Computed values

1. Cu6In in R-3: r2SCAN Cu 3d orbital occupancy per atom 9.8, EF-referenced center of mass of the occupied Cu 3d partial DOS -2.99 eV, In 5s orbital occupancy per atom 1.1, EF-referenced center of mass of the occupied In 5s partial DOS -6.83 eV, In 5p orbital occupancy per atom 2.8, EF-referenced center of mass of the occupied In 5p partial DOS -4.22 eV
2. Yb3Cu6Sn5 in Immm: r2SCAN Yb 5d orbital occupancy per atom 2.0, EF-referenced center of mass of the occupied Yb 5d partial DOS -3.69 eV, Yb 4f orbital occupancy per atom 13.7, EF-referenced center of mass of the occupied Yb 4f partial DOS -0.29 eV, Cu 3d orbital occupancy per atom 9.7, EF-referenced center of mass of the occupied Cu 3d partial DOS -3.27 eV
3. Ba3Mn2PuO9 (barium manganese plutonium oxide) in P-3m1: r²SCAN+U Ba 5p orbital occupancy per atom 5.9, EF-referenced center of mass of the occupied Ba 5p partial DOS -11.13 eV, Mn 3d orbital occupancy per atom 4.8, EF-referenced center of mass of the occupied Mn 3d partial DOS -4.31 eV, Pu 6d orbital occupancy per atom 1.7, EF-referenced center of mass of the occupied Pu 6d partial DOS -4.12 eV
4. Sc6SbSe2S3 in C2/m: r2SCAN Se 4p orbital occupancy per atom 4.8, EF-referenced center of mass of the occupied Se 4p partial DOS -4.69 eV, S 3p orbital occupancy per atom 4.7, EF-referenced center of mass of the occupied S 3p partial DOS -5.74 eV
5. SrCaAg2Sb2 (strontium calcium silver antimonide) in P-3m1: r²SCAN+rVV10 Ag 4d orbital occupancy per atom 9.9, centroid of the occupied Ag 4d PDOS (E_VBM = 0) -5.65 eV, Sb 5s orbital occupancy per atom 1.7, centroid of the occupied Sb 5s PDOS (E_VBM = 0) -10.05 eV, Sb 5p orbital occupancy per atom 4.6, centroid of the occupied Sb 5p PDOS (E_VBM = 0) -2.90 eV
6. Ir-Zn-Bi compound IrZnBi in I4/mmm: r2SCAN Bi 6p orbital occupancy per atom 3.2, EF-referenced center of mass of the occupied Bi 6p partial DOS -3.86 eV
7. RbSb(SO4)2 in R32: r2SCAN Rb 4p orbital occupancy per atom 6.0, centroid of the occupied Rb 4p PDOS (E_VBM = 0) -8.39 eV, Sb 5s orbital occupancy per atom 1.9, centroid of the occupied Sb 5s PDOS (E_VBM = 0) -5.98 eV, Sb 5p orbital occupancy per atom 1.2, centroid of the occupied Sb 5p PDOS (E_VBM = 0) -5.93 eV
8. Zr-Ag-Au compound Zr2AgAu in P4mm: r2SCAN Zr 4d orbital occupancy per atom 3.1, EF-referenced center of mass of the occupied Zr 4d partial DOS -1.75 eV, Ag 4d orbital occupancy per atom 9.7, EF-referenced center of mass of the occupied Ag 4d partial DOS -5.38 eV, Au 5d orbital occupancy per atom 9.6, EF-referenced center of mass of the occupied Au 5d partial DOS -5.17 eV